DFT results

r²SCAN gives 4H-SiC(0001) contacted by Ti(0001), with fluorine in an interstitial site at the interface (3.05×10¹⁴ atoms/cm²) (remark: the contact is strongly strained; a lone dopant may differ; an idealized interface; this method failed its lab check on Si and Ge) an interstitial impurity energy in bulk 4H-SiC relative to the main interface site of 6.15 eV, an energy of an interstitial at the interface relative to the main interface site of 0.00 eV and a ΔE (main interface site → interstitial site in Ti interior) of 0.16 eV. r2SCAN+rVV10 predicts that bilayer MnBi2Se4 has a layer-breathing force constant per unit area (Kz) of 36.6 GPa/nm, a shear stiffness of 15.2 GPa/nm and a vdW gap between facing atomic planes of 2.893 Å. r2SCAN+rVV10 predicts that Ag(001) on ZrO2(101) (tetragonal zirconia structure) (remark: this method failed a lab check: a work of adhesion's change between two substrates) has a W_sep of 0.72 J m-2, an interfacial work of adhesion (bounded above by 2γ of the metal) of 0.72 J m-2 and a contact angle (CA) of 116 °. Experiment gives Ag on ZrO2 a work of adhesion of 0.43 J/m² (liquid metal). r2SCAN+rVV10 predicts that Fm-3m Cu(111) deposited on Cmce P(010) has a shortest distance across the interface of 2.31 Å and an interfacial dipole of 0.33 eV. r2SCAN+rVV10 predicts that Fm-3m HfN(100) deposited on P-42_1m BaSe3(001) (remark: this method failed a lab check: work of separation) has a W_sep of 1.90 J m-2. r2SCAN+rVV10 predicts that MoC(10−11) (tungsten carbide structure) covered by Cu(001) has a W_sep of 3.26 J m-2, an interfacial work of adhesion (bounded above by 2γ of the metal) of 3.26 J m-2, a contact angle (CA) of 52 ° and a film–substrate separation of 1.98 Å. r2SCAN+rVV10 predicts that Pbam Ca2SnO4(010) deposited on P6_3mc GaN(0001)A has a W_sep of 2.72 J m-2, a shortest distance across the interface of 1.88 Å and an interfacial dipole of -1.07 eV. r2SCAN+rVV10 gives Cmcm CaTi2O4(001) deposited on Fm-3m LaMg3(110) a W_sep of 1.68 J m-2, a shortest distance across the interface of 2.01 Å and a contact potential difference Φ(film) − Φ(substrate) of -0.76 eV. r2SCAN with hybrid band edges predicts that amorphous Pr0.6Sc0.4O1.5 on 4H-SiC (remark: a learned potential made the glass; 4f levels left out) has a ΔEv (hole barrier) of 2.016 eV. r2SCAN+rVV10 predicts that Pt2Si(100) (ThH2 structure) covered by Pt(111) has a W_sep of 3.54 J m-2, an interfacial work of adhesion (bounded above by 2γ of the metal) of 3.54 J m-2, a contact angle (CA) of 47 ° and a film–substrate separation of 2.10 Å. r2SCAN+rVV10 gives Co(0001) on MgSiN2(100) (β-NaFeO2 structure) a film–substrate separation of 1.86 Å. r2SCAN+rVV10 predicts that P6_3/mmc Ta3AlC2(0001) deposited on Fd-3m Ge(111) (remark: this method failed a lab check: work of separation) has a W_sep of 3.20 J m-2. r²SCAN gives NbAu2 on GaAs(001) a γ_int of 1.13 J m-2. dielectric-dependent PBE0 gives the Al0.8Zn0.2O1.4/4H-SiC insulator-semiconductor interface (remark: a learned potential made the glass) a calculated forbidden gap width of the dielectric of 6.453 eV. r2SCAN+rVV10 predicts that P4_2/mnm IrO2(110) deposited on I4/m Ti4O5(001) has a W_sep of 4.49 J m-2, a shortest distance across the interface of 1.86 Å and a contact potential difference Φ(film) − Φ(substrate) of 4.09 eV. r2SCAN+rVV10 predicts that Cr(110) on Ca-ended CaTiO3(010) (orthorhombic perovskite structure) (remark: this method failed a lab check: a work of adhesion's change between two substrates) has a W_sep of 1.34 J m-2, an interfacial work of adhesion (bounded above by 2γ of the metal) of 1.34 J m-2 and a contact angle (CA) of 125 °. r2SCAN+rVV10 predicts that R-3m YOF(0001) deposited on R3m MoS2(0001) has a W_sep of 0.27 J m-2, a shortest distance across the interface of 3.00 Å and an interfacial dipole of -0.03 eV. HSE gives a P-4m2 InGaAs2(100) [zincblende (110)]/P-4m2 AlInP2(112) [zincblende (110)] heterostructure, coincidence cell 4 (remark: not checked against measurements) a valence-band offset (film minus the substrate) of 0.77 eV and a conduction-band offset (film minus the substrate) of -0.82 eV. r2SCAN with HSE06 band edges predicts that Y3Si5 in contact with 6H-SiC(000-1) (remark: this method failed its lab check) has a ΦBn of 1.60 eV and a ΦBp of 1.31 eV. r2SCAN with HSE06 band edges gives WSi2 in contact with Cd2SeTe(110) (remark: this method failed a lab check: a barrier's change between two contacts on one III–V crystal; this method failed a lab check: a barrier's change between two nitrides or other such compounds on Si or Ge) a ΦBn of 0.00 eV and a ΦBp of 1.10 eV. a dielectric-dependent hybrid + SOC predicts that the interface of CaSnO3 with CaHfxGe1−xO3 (x = 0.75) on a (001) CaHf0.75Ge0.25O3 substrate has a valence-band offset (first layer minus the second layer) of -0.439 eV, a calculated energy gap of the first layer of 5.119 eV and a calculated energy gap of the second layer of 6.507 eV. r2SCAN with HSE06 band edges gives Hf3Rh5 in contact with 6H-SiC(000-1) (remark: this method failed its lab check) a ΦBn of 0.96 eV and a ΦBp of 1.95 eV. HSE06 + SOC predicts that GaAs0.25P0.75/In0.25Ga0.75P on AlP(001) has a conduction-band offset (second layer minus the first layer) of -0.045 eV, a valence-band offset (first layer minus the second layer) of 0.078 eV, a calculated energy gap of the first layer of 2.045 eV and a calculated energy gap of the second layer of 2.078 eV. a dielectric-dependent hybrid + SOC gives β-Al0.75Ga1.25O3/β-AlIn0.5Ga0.5O3 on β-Ga2O3(001) a conduction-band offset (second layer minus the first layer) of -0.455 eV, a calculated energy gap of the first layer of 5.714 eV and a calculated energy gap of the second layer of 5.142 eV.